Sc3Ag3VS8 (space group R-3m) by PET-OMat-S (machine-learned potential) (remark: without LO-TO splitting) → top zone-centre optical mode 309 1/cm
C₈H₁₀ClN₃O (space group P1̄, no. 2), under 1 GPa by PET-OMAD-S+D3(BJ) (machine-learned potential) (remark: doubtful: it relaxed to a cell whose proportions differ from the given one's by over 8%; without LO-TO splitting) → top zone-centre optical mode 3364 1/cm
HfTiCSi (space group R3m, no. 160) by SevenNet-l3i5 (machine-learned potential) (remark: without LO-TO splitting) → top zone-centre optical mode 569 1/cm
TaCoCu₄ intermetallic (space group F4̄3m, no. 216) by SevenNet-l3i5 (machine-learned potential) (remark: without LO-TO splitting) → top zone-centre optical mode 400 1/cm
lithium uranium fluoride (Li₂UF₈) (space group I4/mmm, no. 139) by DFT-PBEsol (remark: without LO-TO splitting) → top zone-centre optical mode 580 1/cm
TiRuCu (space group I4mm) by MACE-MPA-0 (machine-learned potential) (remark: without LO-TO splitting) → top zone-centre optical mode 226 1/cm
MoIr₇ intermetallic (space group P6̄m2, no. 187) by DFT-PBEsol (remark: without LO-TO splitting) → top zone-centre optical mode 214 1/cm
TiTaCo₄Ni₂ intermetallic (space group Pmm2, no. 25) by DFT-PBEsol (remark: without LO-TO splitting) → top zone-centre optical mode 278 1/cm